Simulation summary

EuNi7In6 (space group Ibam) by PBE+U -> magnetic moment per atom 0.51 μ_B/atom
CoAgAl (space group P3m1) by DFT-r2SCAN -> magnetic moment per atom 0.51 μ_B/atom